DFT results

When BaSr₂Mn₂Si₄O₁₄ in C2, monoclinic is calculated with r²SCAN+U and HSE06 (remark: signs depend on the cell's orientation), the piezoelectric matrix element d14 (strain-charge form) is -2.2 pC/N, the piezoelectric matrix element d16 (strain-charge form) is 22.9 pC/N, the piezoelectric matrix element d21 (strain-charge form) is 2.4 pC/N, the piezoelectric matrix element d22 (strain-charge form) is -1.6 pC/N, the piezoelectric matrix element d23 (strain-charge form) is 0.4 pC/N and the piezoelectric matrix element d25 (strain-charge form) is -1.6 pC/N. We ran r²SCAN+rVV10 and r²SCAN on Ba(OH)₂·H₂O in Pmc2₁, orthorhombic (remark: signs depend on the cell's orientation) and found that its piezoelectric matrix element d15 (strain-charge form) is -5.9 pC/N, its piezoelectric matrix element d24 (strain-charge form) is -12.0 pC/N, its piezoelectric matrix element d31 (strain-charge form) is -2.6 pC/N, its piezoelectric matrix element d32 (strain-charge form) is -4.9 pC/N and its piezoelectric matrix element d33 (strain-charge form) is 11.2 pC/N. When half-Heusler LiZnAs in F-43m is calculated with r2SCAN (remark: signs depend on the cell's orientation), the piezoelectric matrix element d14 (strain-charge form) is 13.2 pC/N. When W7MoSe16 in P-6m2 is calculated with r²SCAN+rVV10 and r²SCAN (remark: signs depend on the cell's orientation), the piezoelectric matrix element d22 (strain-charge form) is -0.1 pC/N. We ran r²SCAN+rVV10 and r²SCAN on Ba₂MgAsP in Cmc2₁, orthorhombic (remark: signs depend on the cell's orientation) and found that its piezoelectric matrix element d15 (strain-charge form) is -2.4 pC/N, its piezoelectric matrix element d24 (strain-charge form) is -15.3 pC/N, its piezoelectric matrix element d31 (strain-charge form) is -1.5 pC/N, its piezoelectric matrix element d32 (strain-charge form) is -13.1 pC/N and its piezoelectric matrix element d33 (strain-charge form) is 15.8 pC/N. When the lanthanum copper zinc phosphide LaCuZnP₂ in P3m1, trigonal is calculated with r2SCAN (remark: signs depend on the cell's orientation), the piezoelectric matrix element d15 (strain-charge form) is 24.0 pC/N, the piezoelectric matrix element d22 (strain-charge form) is 1.3 pC/N, the piezoelectric matrix element d31 (strain-charge form) is -1.1 pC/N and the piezoelectric matrix element d33 (strain-charge form) is 1.8 pC/N. When ZnIn₂TeSe₃ in P1, triclinic is calculated with r²SCAN+rVV10 and r²SCAN (remark: signs depend on the cell's orientation), the piezoelectric matrix element d31 (strain-charge form) is 2.4 pC/N, the piezoelectric matrix element d32 (strain-charge form) is -1.4 pC/N, the piezoelectric matrix element d33 (strain-charge form) is -0.4 pC/N, the piezoelectric matrix element d34 (strain-charge form) is 1.0 pC/N, the piezoelectric matrix element d35 (strain-charge form) is 1.5 pC/N and the piezoelectric matrix element d36 (strain-charge form) is -7.2 pC/N. When melilite-type Sr₂ZnGe₂O₇ is calculated with r2SCAN (remark: signs depend on the cell's orientation), the piezoelectric matrix element d14 (strain-charge form) is 3.8 pC/N and the piezoelectric matrix element d36 (strain-charge form) is -0.9 pC/N. When Sr₂GeSe₄ in Ama2, orthorhombic is calculated with r²SCAN+rVV10 and r²SCAN (remark: signs depend on the cell's orientation), the piezoelectric matrix element d15 (strain-charge form) is -37.3 pC/N, the piezoelectric matrix element d24 (strain-charge form) is 13.5 pC/N, the piezoelectric matrix element d31 (strain-charge form) is -15.3 pC/N, the piezoelectric matrix element d32 (strain-charge form) is 3.0 pC/N and the piezoelectric matrix element d33 (strain-charge form) is 10.8 pC/N. We ran r2SCAN on AgAl₃As₂Se₂ in P4̄m2, tetragonal (remark: signs depend on the cell's orientation) and found that its piezoelectric matrix element d15 (strain-charge form) is 2.8 pC/N and its piezoelectric matrix element d31 (strain-charge form) is 0.6 pC/N. We ran r2SCAN on Ba₁₂Cl₅F₁₉ in P6̄2m, hexagonal (remark: signs depend on the cell's orientation) and found that its piezoelectric matrix element d11 (strain-charge form) is 1.8 pC/N. When Sr₄BiNTe in I4mm, tetragonal is calculated with r²SCAN+rVV10 and r²SCAN (remark: signs depend on the cell's orientation), the piezoelectric matrix element d15 (strain-charge form) is 9.7 pC/N, the piezoelectric matrix element d31 (strain-charge form) is -10.7 pC/N and the piezoelectric matrix element d33 (strain-charge form) is 22.9 pC/N. When the magnesium mercury zinc sulfide Mg₂HgZnS₄ in I4̄2m, tetragonal is calculated with r2SCAN (remark: signs depend on the cell's orientation), the piezoelectric matrix element d14 (strain-charge form) is -9.5 pC/N and the piezoelectric matrix element d36 (strain-charge form) is -10.1 pC/N. We ran r²SCAN and HSE06 on Nd3MnGaS7 in P63 (remark: signs depend on the cell's orientation) and found that its piezoelectric matrix element d14 (strain-charge form) is -1.0 pC/N, its piezoelectric matrix element d15 (strain-charge form) is 2.0 pC/N, its piezoelectric matrix element d31 (strain-charge form) is 14.8 pC/N and its piezoelectric matrix element d33 (strain-charge form) is -42.0 pC/N. We ran r²SCAN and HSE06 on the lanthanum nickel gallium sulfide La₃NiGaS₇ in P6₃, hexagonal (remark: signs depend on the cell's orientation) and found that its piezoelectric matrix element d14 (strain-charge form) is -1.9 pC/N, its piezoelectric matrix element d15 (strain-charge form) is 2.5 pC/N, its piezoelectric matrix element d31 (strain-charge form) is 22.3 pC/N and its piezoelectric matrix element d33 (strain-charge form) is -60.2 pC/N. When the nickel iron gallium oxide NiFeGaO₄ in P4₁22, tetragonal is calculated with r²SCAN+U and HSE06 (remark: signs depend on the cell's orientation), the piezoelectric matrix element d14 (strain-charge form) is 0.0 pC/N. We ran r²SCAN+U and HSE06 on the barium cobalt rhodium oxide BaCoRhO₆ in P1, triclinic (remark: signs depend on the cell's orientation) and found that its piezoelectric matrix element d31 (strain-charge form) is 2.1 pC/N, its piezoelectric matrix element d32 (strain-charge form) is -2.3 pC/N, its piezoelectric matrix element d33 (strain-charge form) is 0.6 pC/N, its piezoelectric matrix element d34 (strain-charge form) is 0.4 pC/N, its piezoelectric matrix element d35 (strain-charge form) is -2.3 pC/N and its piezoelectric matrix element d36 (strain-charge form) is -1.4 pC/N. When α-chromium oxyhydroxide in R3m, rhombohedral is calculated with r²SCAN+U+rVV10 and HSE06 (remark: signs depend on the cell's orientation), the piezoelectric matrix element d15 (strain-charge form) is 7.8 pC/N, the piezoelectric matrix element d22 (strain-charge form) is -0.2 pC/N, the piezoelectric matrix element d31 (strain-charge form) is 1.0 pC/N and the piezoelectric matrix element d33 (strain-charge form) is 16.9 pC/N. When Mg2TeSe in P3m1 is calculated with r²SCAN+rVV10 and r²SCAN (remark: signs depend on the cell's orientation), the piezoelectric matrix element d15 (strain-charge form) is 10.5 pC/N, the piezoelectric matrix element d22 (strain-charge form) is -2.9 pC/N, the piezoelectric matrix element d31 (strain-charge form) is 4.5 pC/N and the piezoelectric matrix element d33 (strain-charge form) is -10.1 pC/N. We ran r²SCAN+rVV10 and PBEsol+U on AgMn2InTe4 in I-42m (remark: signs depend on the cell's orientation) and found that its piezoelectric matrix element d14 (strain-charge form) is 2.9 pC/N and its piezoelectric matrix element d36 (strain-charge form) is 3.8 pC/N. When BaZnGeSe₄ in Ama2, orthorhombic is calculated with r²SCAN+rVV10 and r²SCAN (remark: signs depend on the cell's orientation), the piezoelectric matrix element d15 (strain-charge form) is -8.2 pC/N, the piezoelectric matrix element d24 (strain-charge form) is 4.7 pC/N, the piezoelectric matrix element d31 (strain-charge form) is -3.3 pC/N, the piezoelectric matrix element d32 (strain-charge form) is 3.3 pC/N and the piezoelectric matrix element d33 (strain-charge form) is 0.0 pC/N. We ran r²SCAN+rVV10 and r²SCAN on Sr2SiSe4 in Ama2 (remark: signs depend on the cell's orientation) and found that its piezoelectric matrix element d15 (strain-charge form) is -31.3 pC/N, its piezoelectric matrix element d24 (strain-charge form) is 10.4 pC/N, its piezoelectric matrix element d31 (strain-charge form) is -13.3 pC/N, its piezoelectric matrix element d32 (strain-charge form) is 2.1 pC/N and its piezoelectric matrix element d33 (strain-charge form) is 10.5 pC/N. When the magnesium manganese tin oxide MgMn₂SnO₆ in R3, rhombohedral is calculated with r²SCAN+U and HSE06 (remark: signs depend on the cell's orientation), the piezoelectric matrix element d11 (strain-charge form) is 3.1 pC/N, the piezoelectric matrix element d14 (strain-charge form) is -4.0 pC/N, the piezoelectric matrix element d15 (strain-charge form) is 3.2 pC/N, the piezoelectric matrix element d22 (strain-charge form) is 0.1 pC/N, the piezoelectric matrix element d31 (strain-charge form) is -0.1 pC/N and the piezoelectric matrix element d33 (strain-charge form) is 1.7 pC/N. We ran r²SCAN and HSE06 on Gd₃WO₆(BO₃) in P6₃, hexagonal (remark: signs depend on the cell's orientation) and found that its piezoelectric matrix element d14 (strain-charge form) is -4.4 pC/N, its piezoelectric matrix element d15 (strain-charge form) is 10.1 pC/N, its piezoelectric matrix element d31 (strain-charge form) is 0.5 pC/N and its piezoelectric matrix element d33 (strain-charge form) is 1.7 pC/N.